## cesium potassium scandium fluoride (Cs2KSc3F12) (No. 166)
r2SCAN shifted to the HSE06 gap results
refractive index at 589 nm (across c): 1.44
refractive index at 589 nm (along c): 1.48

## B2 K2 Mo1 O6 (No. 2)
r2SCAN+U shifted to the HSE06 gap results
refractive index at 589 nm (at 26° from c): 1.76
refractive index at 589 nm (at 37° from b): 1.92
refractive index at 589 nm (at 23° from a): 2.02